With r2SCAN+rVV10//rev-vdW-DF2, we obtain for the reaction Ru(PhEt)* → Ru(cyclo[C(CHCH3)CHCHCHCHCH])* + H* on Ru(10-11) (PhEt: ethylbenzene) (remark: the same calculation in rev-vdW-DF2 missed its lab check) a transition-state energy relative to the adsorbed reactant of 0.56 eV.
With optB88-vdW//rev-vdW-DF2, we obtain for the reaction CH3N(CH3)CH2C(CH3)(O)O* → CH3N(CH3)CHC(CH3)(O)O* + H* on Cu(111) (remark: the same calculation in rev-vdW-DF2 missed its lab check) a transition-state energy relative to the adsorbed reactant of 1.01 eV.
With RPBE//rev-vdW-DF2, we obtain for the reaction Ir(EtCp)(cod)* → Ir(cod)* + (EtCp)* on Ir(111) precovered with 5.0 O per nm² (1.61 nm² cell, cod: 1,5-cyclooctadiene) (remark: the saddle is mainly another motion than the bond's breaking) a transition-state energy relative to the adsorbed reactant of 1.68 eV.
Calculations on the reaction Rh(acac)(CO)* → Rh(acac)* + CO* on Rh(111) (acac: acetylacetonate) with optB88-vdW//rev-vdW-DF2 (remark: the same calculation in rev-vdW-DF2 missed its lab check) yield a transition-state energy relative to the adsorbed reactant of 0.51 eV.
Calculations on the reaction Mo(N(CH3)2)3(NH2)* → Mo(N(CH3)2)3* + NH2* on Mo/N-terminated β-Mo2N(001) with r2SCAN+rVV10//rev-vdW-DF2 (remark: the same calculation in rev-vdW-DF2 missed its lab check) yield a transition-state energy relative to the adsorbed reactant of 0.55 eV.
Calculations on the elementary step SiH2Cl2* + * → SiH2Cl* + Cl* on Mo(111) with optB88-vdW//rev-vdW-DF2 (remark: the same calculation in rev-vdW-DF2 missed its lab check; it probably has a faster way to split) yield a transition-state energy relative to the adsorbed reactant of 0.06 eV and an ETS − E(gas-phase reactant) of -1.89 eV.
Calculations on the reaction SiHCl3* → SiCl3* + H* on Si/Ti-terminated C54-TiSi2(131) (axes a < b < c) with rev-vdW-DF2 (remark: this method missed its lab check; further bonds break past the saddle) yield a transition-state energy relative to the adsorbed reactant of 0.16 eV and an ETS − E(gas-phase reactant) of -0.82 eV.
Calculations on CHNH2* dissociation to CNH2* + H* on the IrAl(110) surface exposing both Al and Ir with RPBE//rev-vdW-DF2 yield a transition-state energy relative to the adsorbed reactant of 1.00 eV.
With r2SCAN+rVV10//rev-vdW-DF2, we obtain for the reaction Mo(N(CH3)2)4* → Mo(N(CH3)2)3* + N(CH3)2* on Si-terminated tetragonal MoSi2(112) precovered with 6.1 Cl per nm² (A = 1.65 nm²) (remark: the same calculation in rev-vdW-DF2 missed its lab check on clean surfaces' barriers; the surface itself rearranges; includes a transfer of charge that depends on the cell, and is probably overstated; the layer rearranges into a higher form than its reference, and a lower one may exist; the search may have missed a lower arrangement of the layer; may include a further rebuilding of the surface) a transition-state energy relative to the adsorbed reactant of 1.84 eV.
With r2SCAN+rVV10//rev-vdW-DF2, we obtain for the cleavage of adsorbed TiNI2 into adsorbed TiI2 and one N adatom on the (N,Ti)-terminated (100) face of TiN (remark: the same calculation in rev-vdW-DF2 missed its lab check; a much lower path may exist) a transition-state energy relative to the adsorbed reactant of 3.64 eV.
With r2SCAN+rVV10//rev-vdW-DF2, we obtain for Al(N(CH3)2)(Me-amd)* → Al(N(CH3)2)* + Me-amd* on the Al/Rh-terminated RhAl(110) surface (Me-amd: N,N'-dimethylacetamidinate) (remark: the same calculation in rev-vdW-DF2 missed its lab check) a transition-state energy relative to the adsorbed reactant of 1.15 eV.
With rev-vdW-DF2, we obtain for the surface reaction CH2N(CH)CHC* → CH2N(C)CHC* + H* on the Ni-terminated δ-Ni2Si(100) surface (axes b < a < c) (remark: this method missed its lab check) a transition-state energy relative to the adsorbed reactant of 0.69 eV.
With optB88-vdW//rev-vdW-DF2, we obtain for the reaction H2* → 2 H* on Al/Sc-terminated Al3Sc(111) precovered with 13.8 N per nm² (A = 1.16 nm²) (remark: the same calculation in rev-vdW-DF2 missed its lab check on clean surfaces' barriers; the surface itself rearranges; the layer rearranges into a lower form than its reference; counts from the reactant's rearranged layer; the layer is metastable) a transition-state energy relative to the adsorbed reactant of 0.81 eV and a reverse barrier height, Eb,rev, from products at infinite separation on the surface of 2.32 eV.
With RPBE//rev-vdW-DF2, we obtain for loss of one H atom from adsorbed C2H4 to the surface, forming CH2CH* and H*, on Si-terminated NiSi2(111) a transition-state energy relative to the adsorbed reactant of 1.53 eV and an ETS − E(gas-phase reactant) of 0.96 eV.
With r2SCAN+rVV10//rev-vdW-DF2, we obtain for the COH* → OH* + C* step on the tetragonal WSi2(112) surface with Si termination (remark: the same calculation in rev-vdW-DF2 missed its lab check; the surface itself rearranges) a transition-state energy relative to the adsorbed reactant of 1.07 eV.
With rev-vdW-DF2, we obtain for H2O* dissociation to OH* + H* on the CoSi2(110) surface exposing both Co and Si (remark: this method missed its lab check) a transition-state energy relative to the adsorbed reactant of 0.57 eV and an ETS − E(gas-phase reactant) of 0.06 eV.